According to scalar-relativistic MP2, an isolated Ca⁰–Ca⁰ atom pair (lowest electronic state found, relative to the separate atoms) (remark: not checked against measurements) has an interaction energy (0.6 Å apart) of 537.2 eV, an interaction energy (0.7 Å apart) of 337.8 eV, an interaction energy (0.8 Å apart) of 209.8 eV, an interaction energy (0.9 Å apart) of 134.0 eV, an interaction energy (1 Å apart) of 92.53 eV and an interaction energy (1.1 Å apart) of 66.76 eV.